At the PET-OMat-S (machine-learned potential) level, tetragonal LaMnPtGe2 (I-4m2, #119) (ε_biax = -3% in the (001) plane, all other strains zero) shows an E(ε) − E(0) of 17.11 meV/atom and an average in-plane stress (σxx + σyy)/2 (tensile > 0) of -5.487 GPa.

According to r2SCAN, monoclinic YSc4GaN6 (P2/m, #10) (+1.5% [100] uniaxial strain) has a largest N–ligand distance in the first coordination shell of 2.411 Å and an average strain perpendicular to the loading direction of -0.276 %.

According to PBEsol, rhombohedral Mn2CrGaO6 (R3, #146) has a calculated density of 5.601 g/cm^3, an average nearest-neighbor distance ⟨dNN⟩ of 1.943 Å, a lattice parameter along the a axis of 4.962 Å, a cell length c of 13.66 Å and an avg. NN distance at the Mn site (6 neighbors) of 2.000 Å.

At the HSE06+D3 level, C28H32CdO9 (C2) shows a calculated band-gap energy of 3.8 eV.

According to PBEsol, monoclinic NiPd2 (C2/m, #12) (external pressure of 16 GPa) has a magnetic moment of 0.5 Bohr magnetons per atom.

According to PBEsol, monoclinic Hf2TiSiO8 (P2/m, #10) (external pressure of 3 GPa) has a directional harmonic mean hole mass ⟨1/mh*⟩⁻¹ of 1.844 m0.

At the HSE06 level, tetragonal NbGeAs (P4/nmm, #129) shows a ΔEf of -0.6 eV atom⁻¹.

At the PBEsol level, MnNi2Li (Fm-3m) (on the lattice of MnPd2Li) shows a K0 of 38 GPa.